We ran r2SCAN+rVV10 on the etch step (*P)2(*PH)GaF → the surface without it + GaF(g) (GaF leaving; once the site has reacted with 1 HF) on bare GaP(110) surface (surface area of 1.25 nm² per cell) (remark: a structure isn't fully relaxed; it's only for a move to another site; its electronic state is in doubt; the saddle may be that of another motion) and found that its Ga-P distance at the transition state (a bond that the reaction breaks, shortest of 3) is 2.93 Å, its Ga-P distance at the transition state (a bond that the reaction breaks, longest of 3) is 5.17 Å and its lower bound on the transition state's imaginary frequency is 183 cm-1.